r²SCAN ΔSCF on r²SCAN+rVV10 geometries predicts that a surface Co atom (bonded to 9 Co, and to B of the adsorbate; level with the adsorbate-free surface's top heavy atom; one of 3 alike) beside reacted BCl3 (split into BCl (on Co) and 2 × Cl (on Co)) on bare Co(0001) (coverage 1.19 per nm²) (remark: its lab check passed, but had no case like this; other products may be lower; about the mean of a spin-split line) has a ΔBE(Co 2p3/2) vs. the substrate peak of -0.02 eV, a Co 2p3/2 core-level shift excluding final-state screening, relative to the same line of the substrate of -0.05 eV and a Co 2p3/2 core-level shift from the substrate line (final-state part only) of 0.03 eV.